First-principles data

Task: estimate the r²SCAN on HSE06 geometries result for a defect pair of Sr replacing Hf and W replacing Hf in ZrHfO$_4$ [No. 7] (polar orthorhombic phase, Hf and Zr in alternate (001) planes, charge +1, spin 1/2, about C1 symmetry, nucleus: Sr with 8 O at 2.31 to 3.04 Å, part of the defect, 2.32 Å from the atom with the most spin) (remark: this charge is never the stable one).
Answer: ⁸⁷Sr quadrupolar coupling constant C$_Q$ 29.6 MHz and atomic spin population (Voronoi partitioning) 0.021 electrons

Q: What does DD-PBE0 on HSE06 geometries give for a defect pair of Sr replacing Hf and an O-site vacancy in orthorhombic HfO$_2$ [No. 29] (charge +1, spin 1/2, on the O site with 3 Hf at a mean 2.10 Å, about C1 symmetry, nucleus: Sr with 7 O at 2.30 to 2.72 Å, part of the defect, 2.67 Å from the atom with the most spin) (remark: this charge is never the stable one; the electron may be partly the host's own)?
A: The ⁸⁷Sr quadrupolar coupling constant C$_Q$ is -123 MHz and the atomic spin population (Voronoi partitioning) is 0.007 electrons.